DFT results

the reaction N2H4* → 2 NH2* on Ru(10-15) precovered with 1.2 chd per nm² (1.69 nm² cell, chd: 1,3-cyclohexadiene) was studied in optB88-vdW//rev-vdW-DF2 (remark: the same calculation in rev-vdW-DF2 missed its lab check on clean surfaces' barriers; the clean surface's cell may differ in width), where its change in apparent activation energy relative to the clean surface, both measured from the gas phase equals 0.32 eV.
the elementary step HCOOH* ⟶ HCOO* + H* on an Ir(111) surface precovered with hexafluoroacetylacetonate at 1.9 nm⁻² (1.61 nm² cell, hfac: hexafluoroacetylacetonate) was studied in RPBE//rev-vdW-DF2 (remark: the clean surface's cell may differ in width), where its change in apparent activation energy relative to the clean surface, both measured from the gas phase equals 0.29 eV.
RhF6* → RhF5* + F* on Rh(111) precovered with 15.9 Zn/nm² (1.01 nm² cell) was studied in rev-vdW-DF2 (remark: this method missed its lab check on clean surfaces' barriers; it binds differently on the clean surface; further bonds break past the saddle), where its change in apparent activation energy relative to the clean surface, both measured from the gas phase equals -1.22 eV.